crystal, symmetry, functional, remark, result
Ti2GeSi, Amm2, DFT (r2SCAN), -, colour CIELAB (L*) 76; colour CIELAB (a*) -1; colour CIELAB (b*) 7; colour CIELAB (C*) 8
CaAuSb, P6_3/mmc, DFT (r2SCAN), -, nearest neighbours (Au–Sb) 2.69 Å; nearest neighbours (Ca–Au) 3.38 Å
Hf8C3P2N3, P-3m1, DFT (r2SCAN), -, unscreened plasma energy of free electrons 3.09 eV; least unscreened plasma energy over polarisations 1.16 eV; lowest plasmon 21.27 eV; plasmonic quality −ε1/ε2 at 633 nm 0.43; sunlight absorbed by an opaque piece 41 %; daylight through a 10 nm film 32 %
Sr3Ga2NbO9, P-3m1, DFT (r2SCAN), "metallic, and in good metals electrons carry most of the heat", bulk over shear modulus 1.92; longitudinal sound speed 7.06 km/s; transverse sound speed 3.91 km/s; mean sound speed 4.36 km/s; Debye temperature 564 K; minimum lattice thermal conductivity 1.6 W/(m K)
Ga2SBr2, P2_1/m, r²SCAN+rVV10, -, field gradient Vzz (Ga) -16.6 ×10²¹ V/m²; field gradient's asymmetry (Ga) 0.34; quadrupole coupling size (Ga) 68.5 MHz; highest NQR line (Ga) 34.9 MHz; field gradient Vzz (S) -13.0 ×10²¹ V/m²; field gradient's asymmetry (S) 0.45
Hf2ON2, C2/m, DFT (r2SCAN), -, volume 11.8 Å³/atom
LiPd2O4, Imma, hybrid DFT (HSE06), -, sizes of the largest moments within atomic spheres (Pd) 0.56 μB; sizes of the largest moments within atomic spheres (O) 0.17 μB
Li4VCl6F, R3m, hybrid DFT (HSE06), -, theoretical band gap 2.94 eV
CoPt12Ga3, P4/mmm, DFT (r2SCAN), -, site moments (Co) 2.41 μB
Cs2CuNbSe4, Fddd, r²SCAN+rVV10, -, bulk over shear modulus 3.03; longitudinal sound speed 2.49 km/s; transverse sound speed 1.19 km/s; mean sound speed 1.34 km/s; Debye temperature 124 K; minimum lattice thermal conductivity 0.26 W/(m K)
PdGa2Br6Cl2, C2/m, r²SCAN+rVV10, -, distance to the next valence band 0.00 eV
Sc3PdIn3Ge2, P-62m, DFT (r2SCAN), -, "electrons per atom (filled shells, Sc 3d) 1.9; band centre from the Fermi level (filled shells, Sc 3d) -2.07 eV; electrons per atom (filled shells, Pd 4d) 9.3; band centre from the Fermi level (filled shells, Pd 4d) -4.07 eV; electrons per atom (filled shells, In 5s) 1.0; band centre from the Fermi level (filled shells, In 5s) -6.81 eV"
PON, P32, DFT (r2SCAN), -, mean Bader charge (P) 3.81 e; mean Bader charge (O) -1.61 e; mean Bader charge (N) -2.20 e
CaYPd6, P-6m2, DFT (r2SCAN), -, mean Bader basin volume (Ca) 11.5 Å³; mean Bader basin volume (Y) 13.5 Å³; mean Bader basin volume (Pd) 18.9 Å³
Mg2CuAg, P4/mmm, DFT (r2SCAN), -, energy of formation -0.12 eV/atom
Cs2ThBr6, Fm-3m, r²SCAN+rVV10, -, mean Bader basin volume (Cs) 39.9 Å³; mean Bader basin volume (Th) 20.7 Å³; mean Bader basin volume (Br) 40.4 Å³